{"formula": "AlN", "case": "potassium at the aluminum position, -1 charge state, S = 1/2, symmetry close to Cs", "xc": "DD-PBE0 on HSE06 geometries", "spin population summed over all Al atoms [electrons]": 0.00, "spin population summed over all K atoms [electrons]": 0.05, "spin population summed over all N atoms [electrons]": 0.95}
{"formula": "alpha-Al₂O₃", "case": "zinc at the aluminum position adjacent to carbon at the oxygen position, spin-1/2 center with charge +2 and roughly C1 symmetry", "xc": "HSE06", "spin population summed over all Al atoms [electrons]": 0.07, "spin population summed over all C atoms [electrons]": 0.60, "spin population summed over all O atoms [electrons]": 0.28, "spin population summed over all Zn atoms [electrons]": 0.05}